First-principles data

Crystal & Symmetry & Theory & Shear modulus [GPa] & Modulus of elasticity in tension [GPa] \\
\hline
tetragonal CoNiSi$_4$ & P4/mmm, tetragonal & r²SCAN & 89 & 230 \\
La5InS4 & I4/m & PBEsol & 37 & 95 \\
orthorhombic Hf$_2$V$_2$O$_9$ & Cmce, orthorhombic & r²SCAN+U & 53 & 139 \\
Er2BiThO4 & P4/mmm & r²SCAN & 45 & 118 \\
trigonal ZnAlBiTe & P3m1, trigonal & r²SCAN+rVV10 & 25 & 63 \\
hexagonal BaBe$_3$O$_4$ & P$\bar{6}$2c, hexagonal & r²SCAN & 82 & 207 \\
rhombohedral LuAgZn$_2$Te$_4$ & R3m, rhombohedral & r²SCAN+rVV10 & 20 & 54 \\
orthorhombic HgZnAsBr & Pna2$_1$, orthorhombic & r²SCAN & 9 & 22 \\